DFT results

According to r²SCAN-D4//ωB97X-D3(BJ), gaseous CrBr2⁺ (quartet, cation of: chromium dibromide) has an electronic energy of the sextet relative to the quartet of 0.70 eV.